With r2SCAN meta-GGA, we obtain for Ga_Au× in Y3Au2Ga [P4/mmm] (24-site supercell, all Δμ = 0 relative to the elemental phases) a ΔE_f of 0.6 eV. Calculations on NbCu2 [I4/mmm] with DFT (PBEsol) (remark: without LO-TO splitting) yield a highest phonon wavenumber at q = 0 (without LO–TO splitting) of 230 cm-1.